Simulation summary

Crystal	Space group	System	Method	Remark	Result
hexagonal Hf	P6<sub>3</sub>/mmc, No. 194	O–vacancy complex, O neighboring 5 Hf, incl. vacancy formation, μ_O from H<sub>2</sub>O with H<sub>2</sub> as product	PBEsol on rescaled r²SCAN geometries	not checked against measurements; a site further from the vacancy may bind it more	dissolution energy neglecting zero-point vibrations -0.74 eV; E<sub>sol</sub> incl. r2SCAN ZPE -0.97 eV
an extra Cu atom in amorphous TiO2	-	charge +1, Fermi level at mid-gap, mean over cells' lowest sites	DFT-r2SCAN	not checked against measurements; a learned potential made the glass	heat of solution relative to bulk Cu -0.47 eV; solution energy relative to a free Cu atom -4.37 eV
trigonal Ta<sub>2</sub>C	P-3m1, No. 164	interstitial Ag atom	PBEsol on r²SCAN geometries	not checked against measurements; a lower, disordered structure isn't counted	heat of solution of Ag from bulk silver 7.99 eV
a-SiC:H with 42 at.% H (modeled as Si<sub>40</sub>C<sub>44</sub>H<sub>60</sub>)	-	one CO molecule, at the minimum-energy site of one simulation cell, centre 2.84 Å from the closest atom of the guest-free glass, closest contact O···H = 2.60 Å	rev-vdW-DF2 on r²SCAN+rVV10 geometries	not checked against measurements; the glass is a bond-switching model; for the intact gas, which may also react with the glass	dissolution energy (referenced to the free gas, negative if favorable) -0.36 eV
glassy Al<sub>2</sub>SiO<sub>5</sub>	-	one Ar atom, at the minimum-energy site of one simulation cell, centre 2.91 Å from the closest atom of the guest-free glass, closest contact Ar···O = 3.00 Å	r²SCAN+rVV10	not checked against measurements; a learned potential made the glass; bonds of the glass change	dissolution energy (referenced to the free gas, negative if favorable) -0.23 eV; change in zero-point energy on dissolution 0.01 eV
NiSi	Pnma	Mg on Si's site, rich limits set by the pure elements or spontaneous vacancies, ignoring other compounds	DFT-r2SCAN	not checked against measurements	defect formation energy of dissolved Mg, Ni-rich chemical potentials, bulk Mg reference -0.40 eV; defect formation energy of dissolved Mg, Si-rich chemical potentials, bulk Mg reference 0.55 eV
Mg interstitial in a-MgAl<sub>2</sub>O<sub>4</sub>	-	in the 0 charge state, mean over the most stable site of each cell	PBEsol on r²SCAN geometries	not checked against measurements; a learned potential made the glass; charge or spin leaves the guest in some cells	heat of solution relative to bulk Mg 0.70 eV; solution energy relative to a free Mg atom -1.02 eV
cubic Ir	Fm-3m, No. 225	N–vacancy complex, N neighboring 3 Ir, incl. vacancy formation, μ_N from NH<sub>3</sub> with H<sub>2</sub> as product	DFT-r2SCAN	not checked against measurements	dissolution energy neglecting zero-point vibrations 4.77 eV; dissolution energy including zero-point vibrational energy 4.34 eV